Computed values

rev-vdW-DF2 predicts that solid C3H9B3Cl3N3 (SMILES CN1B(Cl)N(C)B(Cl)N(C)B1Cl) (molecular crystal, space group P-1, 4 formula units per primitive cell) has a mean B–Cl bond distance of 1.789 Å, a mean B–N bond distance of 1.434 Å, a min. intermol. B-B dist. of 3.36 Å, a closest intermolecular B···H contact of 2.79 Å and a closest intermolecular C···B contact of 3.38 Å.